First-principles data

At the r2SCAN level, BaBe₂N₂ (#140) shows a density of 4.53 g/cm³, an energy above competing phases of -109 meV/atom and a cohesive energy of 4.99 eV/atom.
According to HSE06, N₃TaTi (#14) has a density of 9.47 g/cm³ and an energy above competing phases of 195 meV/atom.
According to r2SCAN+rVV10, Bi7AuGe8Te20 (Cm) has a density of 7.14 g/cm³, an energy above competing phases of 55 meV/atom and a cohesive energy of 3.02 eV/atom.
According to r2SCAN+rVV10, Sb₄Sc₃Th (#65) has a density of 6.54 g/cm³, an energy above competing phases of 16 meV/atom, a cohesive energy of 4.88 eV/atom and a states at Fermi level of 0.28 per eV per atom.
According to r2SCAN+rVV10, BaAg3Te3 (P63/m) has a density of 6.16 g/cm³, an energy above competing phases of 103 meV/atom, a cohesive energy of 3.32 eV/atom and a states at Fermi level of 0.60 per eV per atom.
According to r2SCAN, ferrobustamite (Ca₅FeO₁₈Si₆) has a density of 3.08 g/cm³, an energy above competing phases of 12 meV/atom and a cohesive energy of 6.26 eV/atom.
At the r2SCAN level, Pb₃Th (#221) shows a density of 12.08 g/cm³, an energy above competing phases of 2 meV/atom, a cohesive energy of 3.91 eV/atom and a states at Fermi level of 0.76 per eV per atom. Measurements on it find a density of 12.38 g/cm³ (L12, 298 K, X-ray powder diffraction).
According to r2SCAN, LaLiPd₂ (#59) has a density of 7.35 g/cm³, an energy above competing phases of 45 meV/atom, a cohesive energy of 4.07 eV/atom and a states at Fermi level of 0.33 per eV per atom.
According to r2SCAN, ordered Sc₀.₁₂₅Al₀.₈₇₅N (#8) has a density of 3.30 g/cm³, an energy above competing phases of 84 meV/atom and a cohesive energy of 5.83 eV/atom.
According to r2SCAN, NiPZr₄ (#97) has a density of 6.82 g/cm³, an energy above competing phases of 33 meV/atom, a cohesive energy of 5.88 eV/atom and a states at Fermi level of 1.03 per eV per atom.
At the r2SCAN level, Sc₂Si₄Ti₃ (#14) shows a density of 3.88 g/cm³, an energy above competing phases of -32 meV/atom, a cohesive energy of 5.40 eV/atom and a states at Fermi level of 0.70 per eV per atom.
At the HSE06 level, O₆TaTbTi (#33) shows a density of 7.63 g/cm³ and an energy above competing phases of -4 meV/atom.
At the r2SCAN level, Co₂Mn₃ (#213) shows a density of 7.25 g/cm³, an energy above competing phases of 178 meV/atom, a cohesive energy of 3.86 eV/atom and a states at Fermi level of 0.56 per eV per atom.
At the PBEsol level, N₃₂Nb₃₁Sc (#221) shows a density of 8.33 g/cm³, an energy above competing phases of 162 meV/atom and a states at Fermi level of 0.48 per eV per atom.
According to r2SCAN+U, O₅SbV (#15) has a density of 4.16 g/cm³ and an energy above competing phases of -34 meV/atom.
According to r2SCAN+U, Mn₃O₁₀Sr₄ (#64) has a density of 5.24 g/cm³ and an energy above competing phases of 4 meV/atom.
According to HSEsol, Mg8Sn8BiSb15 (C2) has a density of 4.87 g/cm³ and an energy above competing phases of 31 meV/atom.
At the r2SCAN level, ordered Mg₀.₈Cd₀.₂Ag (#123) shows a density of 6.88 g/cm³, an energy above competing phases of 2 meV/atom, a cohesive energy of 2.41 eV/atom and a states at Fermi level of 0.27 per eV per atom.
According to r2SCAN, FeZn (#123) has a density of 8.04 g/cm³, an energy above competing phases of 9 meV/atom, a cohesive energy of 3.07 eV/atom and a states at Fermi level of 0.40 per eV per atom.
According to r2SCAN+rVV10, In4C3 (I-43d) has a density of 6.18 g/cm³ and a cohesive energy of 3.87 eV/atom.
At the r2SCAN level, AlBiCdTe (#160) shows a density of 5.90 g/cm³, an energy above competing phases of 2 meV/atom and a cohesive energy of 2.59 eV/atom.
At the r2SCAN level, Cu16H (Im-3m) (no spin) shows a density of 9.13 g/cm³, a cohesive energy of 3.77 eV/atom and a states at Fermi level of 0.266 per eV per atom.
According to r2SCAN+rVV10, DyKO₆SrW (#216) has a density of 6.72 g/cm³ and an energy above competing phases of 17 meV/atom.
According to r2SCAN, Ge3Si (P-4m2) has a density of 4.63 g/cm³, an energy above competing phases of 8 meV/atom and a cohesive energy of 4.07 eV/atom.
At the r2SCAN level, Be₂Te₃Zn (#44) shows a density of 5.27 g/cm³ and a cohesive energy of 3.14 eV/atom.
According to r2SCAN, In₂SbTi₅ (#139) has a density of 6.70 g/cm³, an energy above competing phases of 8 meV/atom, a cohesive energy of 4.19 eV/atom and a states at Fermi level of 0.80 per eV per atom.
According to r2SCAN0, O₂₈OsSi₇Y₈ (#8) has a density of 4.46 g/cm³ and an energy above competing phases of 54 meV/atom.
At the r2SCAN level, Ge₆O₈Si (#186) shows a density of 4.07 g/cm³, an energy above competing phases of 166 meV/atom and a cohesive energy of 4.91 eV/atom.
At the r2SCAN+U level, O₃₂TiW₇Zn₁₆ (#1) (ISPIN = 1) shows a density of 6.39 g/cm³.
According to r2SCAN, La4Ni3Ru (Pmm2) has a density of 7.57 g/cm³, an energy above competing phases of 41 meV/atom, a cohesive energy of 4.75 eV/atom and a states at Fermi level of 0.72 per eV per atom.
At the r2SCAN level, ordered Hf₀.₅Zr₀.₅N (#166) shows a density of 10.45 g/cm³, an energy above competing phases of 49 meV/atom, a cohesive energy of 7.35 eV/atom and a states at Fermi level of 0.31 per eV per atom.
At the optB88-vdW level, Cr₃SiTa₂ (#194) shows a density of 11.00 g/cm³, an energy above competing phases of -64 meV/atom and a states at Fermi level of 0.41 per eV per atom.